We ran DFT-HSE06 on double perovskite MgO6OsSr2 and found that its calculated band gap is 0.86 eV.
We ran r²SCAN+rVV10 on SrBi5O9 [P1] and found that its density is 8.33 g/cm³, its energy above competing phases is 95 meV/atom and its cohesive energy is 4.18 eV/atom.